Within DFT (LDA), a trigonal ZnCdMg₂O₄(112̄0) slab (space group P3m1) (film thickness 5.0 Å) is found to have a calculated minimum direct band gap of 1.535 eV.

A substitutional lanthanum impurity at the calcium site (LaCa) in tetragonal CaSi₂ (1 in every 10 substituted) was studied in hybrid DFT (HSE06) (remark: doubtful: it includes the strain energy of another functional's geometry), where its energy of substitution equals -1.26 eV.

Within hybrid DFT (HSE06), a rhombohedral In₂Zn₂Mg₂Sr(112̄0) slab (space group R3̄m) (film thickness 6.9 Å) (remark: doubtful) is found to have a density of states within about 0.2 eV of the Fermi energy of 0.324 states/eV per atom.

A substitutional aluminum impurity at the silicon site (AlSi) (3-fold site) in monoclinic Ni₂Hf₃Si₄ (space group C2/m) (1 in every 12 substituted) was studied in vdW-DF3-opt2 (remark: doubtful: it includes the strain energy of another functional's geometry), where its energy of substitution equals 0.55 eV.

monoclinic Sn₃Ag₂Se₈ (space group C2/m) was studied in DFT (r2SCAN), where its E_f equals -0.24 eV per atom.

The (0001) surface of WCuAl (space group P3112) (10.6 Å film) was studied in rMS-RPBEl, where its E_vac − E_F equals 4.43 eV.

A substitutional calcium impurity at the copper site (CaCu) (site 2 of 2) in kesterite-type ZnCu₂GeTe₄ (1 in every 8 substituted) was studied in DFT-PBEsol, where its energy of substitution equals -1.51 eV.

A substitutional phosphorus impurity at the sulfur site (PS) (site 2 of 4) in trigonal Bi₄SnS₇ (space group P3̄m1) (1 in every 21 substituted) was studied in rVV10 (remark: doubtful), where its energy of substitution equals 1.69 eV.

Within EAM (force field), tetragonal Cu₂CoPt (space group I4̄m2) is found to have a Hill shear modulus of 54.13 GPa, a Young's modulus (Voigt–Reuss–Hill average) of 146.9 GPa, a ΔE_mix vs. I4/mmm PtCu₃ and I4/mmm PtCo₃ of 1.359 meV atom⁻¹, a VRH Poisson's ratio of 0.357, a polycrystalline longitudinal elastic wave velocity v_l of 4.269 km s⁻¹ and a transverse elastic wave velocity in the polycrystal of 2.014 km s⁻¹.

a monoclinic Ba₄SbI₅(100) slab (space group C2/m) (film thickness 10.1 Å) was studied in DFT-PBEsol, where its surface energy σ equals 0.10 J/m².

Within GW (G0W0 from r2SCAN), a (010)-oriented film of TlF (thickness ~9 Å, In replacing the outermost Tl atoms) is found to have a calculated minimum direct band gap of 4.519 eV.

Within DFT (r2SCAN), a neutral tin-on-gallium antisite (SnGa) (4-fold site) in hexagonal SnGa₅Ba₅ (space group P6̄m2) (33-atom host supercell) is found to have a density of states within about 0.4 eV of the Fermi energy of 0.334 states/eV per atom.

gamma-brass Al₄Cu₉ was studied in optB86b-vdW, where its density of states within about 0.4 eV of the Fermi energy equals 0.184 states/eV per atom.

Cu substituting for Ni (site 1 of 3) in CrNi7 (space group P-6m2) (1 in 21) was studied in DFT-PBEsol, where its density of states within about 0.4 eV of the Fermi energy equals 1.747 states/eV per atom, its spin polarization near the Fermi level equals 16.71 % and its maximum local spin moment equals 1.107 Bohr magnetons.

Within BEEF-vdW, a tetragonal NiFeHfSi₂(100) slab (space group I4̄m2) (film thickness 7.4 Å) is found to have a net spin moment of 0.07 μB/atom.

Pb2STe (space group P1) was studied in DFT (LDA), where its calculated max. energy gap near E_F equals 0.518 eV and its calculated E_gap (HOMO-LUMO) equals 0.518 eV.

A substitutional carbon impurity at the nitrogen site (CN) (next to 3 In and 3 Sc) in monoclinic ordered Sc₀.₅In₀.₅N (space group C2/c) (1 in every 16 substituted) was studied in r2SCAN+D3(BJ), where its calculated max. energy gap near E_F equals 1.439 eV and its calculated E_gap (HOMO-LUMO) equals 0.000 eV.

Within DFT (LDA), trigonal Co₂Fe₇ (space group P3̄m1) (remark: doubtful: it includes the strain energy of another functional's geometry) is found to have an E_f of 0.08 eV per atom.

A substitutional beryllium impurity at the magnesium site (BeMg) in cubic Mg₂GeO₄ (space group Fd3̄m) (1 in every 8 substituted) was studied in r2SCAN+D3(BJ), where its energy of substitution equals 1.71 eV.

Within r2SCAN-L, orthorhombic Pt₃BaAs (space group Cmcm) is found to have a density of states within about 0.2 eV of the Fermi energy of 0.514 states/eV per atom.

orthorhombic Pd₂RbCs₃H₄ (space group Amm2) was studied in hybrid DFT (HSE06), where its bulk modulus K equals 13 GPa.

Within EAM (force field), a rhombohedral Mo₄Ta₃(101̄1) slab (space group R3̄m) (film thickness 11.4 Å) is found to have a surface energy σ of 2.77 J/m².

Within rSCAN, tetragonal Al₈Cu₂IrRu (space group P422) is found to have a density of states within about 0.4 eV of the Fermi energy of 0.406 states/eV per atom.

Within DFT (r2SCAN), a (101̄0)-oriented film of MgSr₅ (~12 Å thick ({11-20} of the parent hexagonal lattice), outermost Sr replaced by Ba) is found to have an E_vac − E_F of 2.42 eV.